Calculations on PbZrO3(001) [Pbam] covered by PrCd(100) [Pm-3m] with r2SCAN+rVV10 (remark: this method failed a lab check: work of separation) yield a work of separation per unit area of 2.24 J/m².
Calculations on MgWO4(010) [P2/c] covered by GeTe(100) [Fm-3m] with r2SCAN+rVV10 yield a work of separation per unit area of 0.330 J/m², a shortest film–substrate distance of 3.05 Å and an interface dipole (ID) of -0.0643 eV.
Calculations on Fd-3m Ge(111) on P42/nmc HfO2(100), fit 3 with r2SCAN+rVV10 yield a work of separation per unit area of 1.18 J/m², a shortest film–substrate distance of 1.81 Å and an interface dipole (ID) of 1.50 eV.
With r2SCAN+rVV10, we obtain for Fe(110) on MoN(0001) (δ-MoN structure) an interface separation energy of 4.28 J/m², a Wad (capped at 2γ_metal) of 4.28 J/m², a contact angle θ of 59.5 degrees and an equilibrium interfacial distance d0 of 1.20 Å.
Calculations on P63/mmc AuSn(10-11) on P63/mmc Ho(0001) with r2SCAN+rVV10 yield a work of separation per unit area of 3.02 J/m², a shortest film–substrate distance of 2.81 Å and a ΔΦ (AuSn relative to Ho) of 1.26 eV.
Calculations on Ge(111) [Fd-3m] covered by K3Bi(0001) [P63/mmc] with r2SCAN+rVV10 yield a work of separation per unit area of 0.801 J/m², a shortest film–substrate distance of 2.74 Å and an interface dipole (ID) of -2.68 eV.
With r2SCAN+rVV10, we obtain for Rh(100) [Fm-3m] covered by NbGe2(10-10) [P6222] a work of separation per unit area of 4.21 J/m², a shortest film–substrate distance of 2.34 Å and a ΔΦ (NbGe2 relative to Rh) of -0.433 eV.
Calculations on TiSi2(001) [Fddd] covered by TiH2(101) [I4/mmm] with r2SCAN+rVV10 yield a work of separation per unit area of 2.61 J/m², a shortest film–substrate distance of 1.90 Å and a ΔΦ (TiH2 relative to TiSi2) of 0.400 eV.
With r2SCAN+rVV10, we obtain for SrCN2(01-12) [R-3m] covered by RbSmS2(10-11) [R-3m], lattice match 2 a work of separation per unit area of 0.449 J/m², a shortest film–substrate distance of 2.45 Å and an interface dipole (ID) of -0.119 eV.
Calculations on P4/nmm LiOH(001) on P4mm BaTiO3(100) with r2SCAN+rVV10 yield a work of separation per unit area of 0.689 J/m², a shortest film–substrate distance of 1.66 Å and an interface dipole (ID) of -2.08 eV.
With r2SCAN+rVV10, we obtain for AlN(10-10) [P63mc] covered by W(100) [Pm-3n] (remark: this method failed a lab check: work of separation) a work of separation per unit area of 3.14 J/m².
Calculations on I41/amd Sn(101) on P63/mmc Ti(10-11), fit 4 with r2SCAN+rVV10 yield a work of separation per unit area of 2.93 J/m², a shortest film–substrate distance of 2.75 Å and a ΔΦ (Sn relative to Ti) of 0.304 eV.
Calculations on Hf3Si2(100) [P4/mbm] covered by Nb3Al2C(100) [P4132] with r2SCAN+rVV10 yield a work of separation per unit area of 4.69 J/m², a shortest film–substrate distance of 2.21 Å and a ΔΦ (Nb3Al2C relative to Hf3Si2) of 0.770 eV.
Calculations on C(0001) [P63/mmc] covered by Ti2AlN(0001) [P63/mmc] with r2SCAN+rVV10 yield a work of separation per unit area of 2.33 J/m², a shortest film–substrate distance of 2.16 Å and a ΔΦ (Ti2AlN relative to C) of 0.541 eV.
With r2SCAN+rVV10, we obtain for PbS(110) [Fm-3m] covered by SrZrN2(10-14) [R-3m] a work of separation per unit area of 0.772 J/m², a shortest film–substrate distance of 2.30 Å and an interface dipole (ID) of -1.14 eV.
Calculations on Pm-3m HoTl(110) on Pnma La2TiO5(010) with r2SCAN+rVV10 (remark: this method failed a lab check: work of separation) yield a work of separation per unit area of 1.72 J/m².
With r2SCAN+rVV10, we obtain for NdB6(111) [Pm-3m] covered by Mg(0001) [P63/mmc] a work of separation per unit area of 1.17 J/m², a shortest film–substrate distance of 2.40 Å and a ΔΦ (Mg relative to NdB6) of -0.205 eV.
Calculations on KF(100) [Fm-3m] covered by BaF2(111) [Fm-3m] with r2SCAN+rVV10 yield a work of separation per unit area of 0.394 J/m², a shortest film–substrate distance of 2.55 Å and an interface dipole (ID) of 0.931 eV.
Calculations on RbCl(100) [Fm-3m] covered by Ir(111) [Fm-3m] with r2SCAN+rVV10 (remark: this method failed a lab check: work of separation) yield a work of separation per unit area of 0.477 J/m².
With r2SCAN+rVV10, we obtain for Si(110) [Fd-3m] covered by Ge2Sb2Te5(0001) [P-3m1], lattice match 2 a work of separation per unit area of 0.985 J/m², a shortest film–substrate distance of 2.52 Å and an interface dipole (ID) of 0.137 eV.
With r2SCAN+rVV10, we obtain for ScNi2(100) [Fd-3m] covered by NbSb2(10-1) [C2/m] a work of separation per unit area of 2.75 J/m², a shortest film–substrate distance of 2.47 Å and a ΔΦ (NbSb2 relative to ScNi2) of 0.933 eV.
Calculations on BP(110) [F-43m] covered by YPd3(110) [Pm-3m] with r2SCAN+rVV10 (remark: this method failed a lab check: work of separation) yield a work of separation per unit area of 2.69 J/m².
Calculations on ZnO(10-10) [P63mc] covered by GaS(0001) [P63/mmc] with r2SCAN+rVV10 yield a work of separation per unit area of 0.416 J/m², a shortest film–substrate distance of 3.05 Å and an interface dipole (ID) of -0.330 eV.
With r2SCAN+rVV10, we obtain for Cu(100) [Fm-3m] covered by Rh(100) [Fm-3m], lattice match 2 a work of separation per unit area of 4.00 J/m², a shortest film–substrate distance of 2.39 Å and a ΔΦ (Rh relative to Cu) of 0.617 eV.